amorphous hydrogenated silicon carbide (a-SiC:H) containing 42 at.% hydrogen (Si$_{40}$C$_{44}$H$_{60}$ model), reaction Si-Si + CH3OH → Si-OCH3 + H-Si of one molecule with one Si-Si bond, search over bonds of this kind, lowest result by r2SCAN on r2SCAN+rVV10 geometries (remark: barely checked against measurements; the glass is a bond-switching model; probably about 0.2 eV too low, to judge by coupled cluster on molecules) => transition state energy E$_{TS}$ (referenced to the free gas and pristine glass) 1.58 eV
amorphous Si$_3$N$_4$ slab bearing 4.3 NH$_2$ and 4.3 NH per square nanometer of surface, etch step (*N)2SiF2 + HCl(g) → (*N)SiClF2 + *NH (HCl breaking the Si-N back bond; once the site has reacted with 1 HF), at the silicon atom that originally has 1.59 and 1.60 Å Si-F bonds and 1.71 and 1.73 Å Si-N bonds, losing the 1.71 Å bond, 1.16 nm² per cell by RPBE//r2SCAN+rVV10 (remark: r2SCAN+rVV10 missed its lab check on barriers; a higher saddle may lie on the way; its edge-sharing tetrahedra may be unusually reactive; one patch of a glass that a learned potential made; one site of one small amorphous model; the saddle covers only a later part of the step; the saddle may be that of another motion; the surface is metastable, as it has a lower form) => barrier height relative to the separated reactants 1.06 eV
As$_2$Se$_3$ glass, reaction As-As + HF → As-F + H-As of one molecule with one As-As bond, d(As–As) = 2.57 Å, site selected for a low-lying TS, attacked As (2 Se + 1 As), leaving As (2 Se + 1 As, at 93° and 104° to the bond) by r2SCAN+rVV10 (remark: barely checked against measurements; a learned potential made the glass; other bonds change too; probably about 0.2 eV too low, to judge by coupled cluster on molecules; the highest of 2 saddles) => transition state energy E$_{TS}$ (referenced to the free gas and pristine glass) 0.82 eV, activation energy relative to the molecule's lowest-energy state next to the bond 1.16 eV
SrTiO$_3$ glass, reaction Ti-O + H2 → Ti-H + H-O of one molecule with one Ti-O bond, at one 1.84 Å bond picked for a low product, with the attacked Ti bonded to 5 O, and the leaving O to 1 Ti and 4 Sr at angles of 89°, 95°, 105° and 159° to the bond by rev-vdW-DF2 on r2SCAN+rVV10 geometries (remark: barely checked against measurements; a learned potential made the glass; other bonds change too; probably about 0.2 eV too low, to judge by coupled cluster on molecules; the search is unsure in glasses with a metal; reducing the cations instead may be far more favourable; the attacked bond doesn't fully break) => transition state energy E$_{TS}$ (referenced to the free gas and pristine glass) 1.30 eV
α-cristobalite SiO2(101) with 4.9 single silanols per nm², etch step (*NH)2(*O)SiF + HF(g) + NH3(g) → (*NH)2SiF2 + *OH + NH3(g) (HF breaking the Si-O back bond, with NH3 as the proton's relay; NH in place of two of the site's O neighbours), 1.63 nm² cell by HSE06-D3(BJ)//r2SCAN+rVV10 with a ωB97M-V cluster correction (remark: r2SCAN+rVV10 missed its lab check on barriers; a higher saddle may lie on the way; the products lie above the transition state; the saddle covers only a later part of the step) => barrier height relative to the separated reactants -0.36 eV
clean GaN(10-10), with one Mg atom in the nearest like top site that isn't bonded to the site, reaction NH3(g) → NH2* + H* (dissociative adsorption; NH2 goes to the Ga atom and H to the N atom) at two bonded surface atoms (bare Ga and bare N), 1.32 nm² cell by rev-vdW-DF2//r2SCAN+rVV10 (remark: r2SCAN+rVV10 missed its lab check on barriers) => transition state energy with respect to the isolated reactants -0.55 eV, energy barrier of the reverse step 1.69 eV
amorphous carbon-doped silicon oxide (SiCOH) with a methyl/Si molar ratio of one third (represented by Si$_{30}$C$_{10}$O$_{55}$H$_{30}$), reaction Si-O + HBr → Si-Br + H-O of one molecule with one Si-O bond, cleavage of one 1.63 Å bond chosen for a low-lying product, between an attacked Si bonded to 3 O and 1 C and a leaving O bridging 2 Si at an angle of 151° by r2SCAN on r2SCAN+rVV10 geometries (remark: barely checked against measurements; the glass is a bond-switching model; probably about 0.2 eV too low, to judge by coupled cluster on molecules) => transition state energy E$_{TS}$ (referenced to the free gas and pristine glass) 1.29 eV, activation energy relative to the molecule's lowest-energy state next to the bond 0.93 eV
FSG dielectric (SiOF) with [F] = 7 at.% (Si$_{36}$F$_8$O$_{68}$), reaction Si-O + H2S → Si-SH + H-O of one molecule with one Si-O bond, for one representative 1.61 Å Si–O bond, attacked Si coordinated by 4 O, leaving O by 2 Si, Si–O–Si angle 168° by r2SCAN+rVV10 (remark: barely checked against measurements; the glass is a bond-switching model; probably about 0.2 eV too low, to judge by coupled cluster on molecules) => transition state energy E$_{TS}$ (referenced to the free gas and pristine glass) 2.11 eV, activation energy relative to the molecule's lowest-energy state next to the bond 1.99 eV
LaAlO$_3$ glass, reaction Al-O + H2O → Al-OH + H-O of one molecule with one Al-O bond, one site chosen for a low-lying TS, bond length 1.71 Å, attacked Al neighbors: 4 O, leaving O neighbors: 1 Al + 2 La, angles to the bond: 128°, 130° by r2SCAN on r2SCAN+rVV10 geometries (remark: barely checked against measurements; a learned potential made the glass; other bonds change too; probably about 0.2 eV too low, to judge by coupled cluster on molecules; the search is unsure in glasses with a metal; the attacked bond doesn't fully break; includes a lasting rearrangement of the glass) => transition state energy E$_{TS}$ (referenced to the free gas and pristine glass) 0.25 eV
a-SiCN:H with 21 at.% H (modeled as Si$_{46}$N$_{32}$C$_{26}$H$_{28}$), reaction Si-C + H2 → Si-H + H-C of one molecule with one Si-C bond, search over bonds of this kind, lowest result by PBE0-D3(BJ) on r2SCAN+rVV10 geometries (remark: barely checked against measurements; the glass is a bond-switching model; this glass's gap and easiest reactions may be those of defects; probably about 0.2 eV too low, to judge by coupled cluster on molecules) => transition state energy E$_{TS}$ (referenced to the free gas and pristine glass) 1.26 eV
OSG (SiCOH) with one methyl group per Si atom (modeled as Si$_{22}$C$_{22}$O$_{33}$H$_{66}$), reaction Si-CH3 + H2S → Si-SH + CH4 of one molecule with one Si-CH3 bond, search over bonds of this kind, lowest result by r2SCAN+rVV10 (remark: barely checked against measurements; the glass is a bond-switching model; probably about 0.2 eV too low, to judge by coupled cluster on molecules) => transition state energy E$_{TS}$ (referenced to the free gas and pristine glass) 1.82 eV
GeO$_2$ glass, reaction Ge-O + NH3 → Ge-NH2 + H-O of one molecule with one Ge-O bond, single site chosen for a low-energy product: bond length 1.76 Å, Ge under attack with 4 O neighbors, departing O with 2 Ge neighbors and a bond angle of 142° by rev-vdW-DF2 on r2SCAN+rVV10 geometries (remark: barely checked against measurements; a learned potential made the glass; probably about 0.2 eV too low, to judge by coupled cluster on molecules) => transition state energy E$_{TS}$ (referenced to the free gas and pristine glass) -0.11 eV, activation energy relative to the molecule's lowest-energy state next to the bond 0.59 eV
Si(111) with every top Si atom bearing a single H, etch step (*Si)GeBr3 + Br(g) → *Si• + GeBr4(g) (Br• breaking the last Ge-Si back bond, from the Ge side), 1.15 nm² surface cell by HSE06-D3(BJ)//r2SCAN+rVV10 (remark: this method missed its lab check on barriers; a barrierless path may exist; its electronic state is in doubt; semilocal DFT tends to lower or remove radicals' barriers; without the halogen atom's spin-orbit coupling) => TS energy relative to separated reactants 0.37 eV
a-C:H with a hydrogen content of 36 at.% (simulation cell C$_{96}$H$_{54}$), reaction C=C + NH3 → C(NH2)-CH of one molecule with one C=C bond, chosen C=C bond of 1.32 Å (attacked C: 3 C neighbours, other C: 3 C neighbours at 116° and 126° to the bond) by rev-vdW-DF2 on r2SCAN+rVV10 geometries (remark: barely checked against measurements; the glass is a bond-switching model; probably about 0.2 eV too low, to judge by coupled cluster on molecules) => transition state energy E$_{TS}$ (referenced to the free gas and pristine glass) 2.95 eV, activation energy relative to the molecule's lowest-energy state next to the bond 3.34 eV
hydroxylated monoclinic ZrO2(-111), with 2.3 terminal OH, 2.3 bridging OH and 2.3 H2O per nm², reaction O-H* + AlMe2(OiPr) → O-AlMe(OiPr)* + CH4 (first ligand exchange), 1.33 nm² cell by ωB97M-V//r2SCAN+rVV10 (remark: r2SCAN+rVV10 missed its lab check on barriers) => transition state energy with respect to the isolated reactants -1.84 eV, reverse activation energy from the adsorbed products 2.44 eV
Si$_{0.5}$Ge$_{0.5}$(100)-(2×1) with one Cl per dimer atom, etch step (*Si)SiCl3 + Cl(g) → *Si• + SiCl4(g) (Cl• breaking the last Si-Si back bond; once the site has reacted with 2 Cl2), site where one silicon atom initially binds three chlorine atoms at 2.05, 2.06 and 2.06 Å and a second silicon at 2.46 Å, in-plane cell area 1.22 nm² by HSE06-D3(BJ)//r2SCAN+rVV10 with a CCSD(T) cluster correction (remark: this method missed its lab check on barriers; includes the strain of a crowded layer; one random arrangement of the alloy; semilocal DFT tends to lower or remove radicals' barriers; without the halogen atom's spin-orbit coupling) => TS energy relative to separated reactants 0.46 eV
Si$_{32}$C$_{16}$O$_{48}$H$_{32}$ supercell representing OSG (SiCOH) with one CH$_2$ bridge per three oxygen bridges, reaction Si-O + H2S → Si-SH + H-O of one molecule with one Si-O bond, for one 1.63 Å Si–O bond selected for low transition-state energy, attacked Si coordinated by 3 O and 1 C, leaving O by 2 Si, Si–O–Si angle 138° by r2SCAN on r2SCAN+rVV10 geometries (remark: barely checked against measurements; the glass is a bond-switching model; probably about 0.2 eV too low, to judge by coupled cluster on molecules) => transition state energy E$_{TS}$ (referenced to the free gas and pristine glass) 1.81 eV, activation energy relative to the molecule's lowest-energy state next to the bond 1.98 eV
amorphous Hf2Si2O5N2, reaction Si-O + HBr → Si-Br + H-O of one molecule with one Si-O bond, at one 1.6 Å bond picked for a low transition state and for a low product, with the attacked Si bonded to 3 O and 1 N, and the leaving O to 1 Si and 1 Hf at an angle of 137° to the bond by r2SCAN+rVV10 (remark: barely checked against measurements; a learned potential made the glass; probably about 0.2 eV too low, to judge by coupled cluster on molecules; the search is unsure in glasses with a metal; the highest of 2 saddles; the attacked bond doesn't fully break) => transition state energy E$_{TS}$ (referenced to the free gas and pristine glass) 0.82 eV
amorphous Si$_{36}$O$_{75}$H$_6$ cell representing SiO$_2$ with one OH per six silicon atoms, reaction Si-O + CH3OH → Si-OCH3 + H-O of one molecule with one Si-O bond, attack on the Si of an SiO4 unit at one 1.63 Å bond chosen for a low saddle point, leaving O shared by 2 Si with a bridging angle of 138° by rev-vdW-DF2 on r2SCAN+rVV10 geometries (remark: barely checked against measurements; the glass is a bond-switching model; probably about 0.2 eV too low, to judge by coupled cluster on molecules) => transition state energy E$_{TS}$ (referenced to the free gas and pristine glass) 0.21 eV, activation energy relative to the molecule's lowest-energy state next to the bond 0.73 eV
GeSe$_2$ glass, reaction Se-Se + HCl → Se-Cl + H-Se of one molecule with one Se-Se bond, search over bonds of this kind, lowest result by r2SCAN+rVV10 (remark: barely checked against measurements; a learned potential made the glass; probably about 0.2 eV too low, to judge by coupled cluster on molecules; the attacked bond doesn't fully break) => transition state energy E$_{TS}$ (referenced to the free gas and pristine glass) 0.97 eV
GeS$_2$ glass, reaction Ge-S + NH3 → Ge-NH2 + H-S of one molecule with one Ge-S bond, for one representative 2.22 Å Ge–S bond, attacked Ge coordinated by 4 S, leaving S by 2 Ge, Ge–S–Ge angle 100° by PBE0-D3(BJ) on r2SCAN+rVV10 geometries (remark: barely checked against measurements; a learned potential made the glass; other bonds change too; probably about 0.2 eV too low, to judge by coupled cluster on molecules; the highest of 2 saddles) => transition state energy E$_{TS}$ (referenced to the free gas and pristine glass) 1.09 eV
amorphous WO3, reaction W-O + H2O → W-OH + H-O of one molecule with one W-O bond, at one 1.94 Å bond picked as typical, with the attacked W bonded to 6 O, and the leaving O to 2 W at an angle of 121° to the bond by r2SCAN on r2SCAN+rVV10 geometries (remark: barely checked against measurements; a learned potential made the glass; its cells are open ones, with large voids; probably about 0.2 eV too low, to judge by coupled cluster on molecules; the search is unsure in glasses with a metal; the highest of 2 saddles; a higher saddle may lie on the way) => transition state energy E$_{TS}$ (referenced to the free gas and pristine glass) 0.66 eV
Si$_{28}$B$_6$P$_4$O$_{75}$ model of BPSG with three B and two P for every 14 Si, reaction Si-O + CH3OH → Si-OCH3 + H-O of one molecule with one Si-O bond, search over bonds of this kind, lowest result by r2SCAN on r2SCAN+rVV10 geometries (remark: barely checked against measurements; the glass is a bond-switching model; probably about 0.2 eV too low, to judge by coupled cluster on molecules; includes a lasting rearrangement of the glass; a higher saddle may lie on the way) => transition state energy E$_{TS}$ (referenced to the free gas and pristine glass) 0.44 eV
amorphous Si2N2O with 1.7 NH2, 3.4 OH and 3.4 NH per nm², etch step (*NH)2(*O)Si(OH) + HCl(g) → (*NH)2(*O)SiCl + H2O(g) (HCl replacing OH), at the Si that starts bonded to O at 1.62, O at 1.66, N at 1.70 and N at 1.73 Å, whose 1.62 Å bond breaks, 1.18 nm² cell by HSE06-D3(BJ)//r2SCAN+rVV10 (remark: r2SCAN+rVV10 missed its lab check on barriers; its edge-sharing tetrahedra may be unusually reactive; one patch of a glass that a learned potential made; one site of one small amorphous model; the surface is metastable, as it has a lower form) => barrier height relative to the separated reactants 0.86 eV, reverse activation energy relative to the adsorbed products 1.12 eV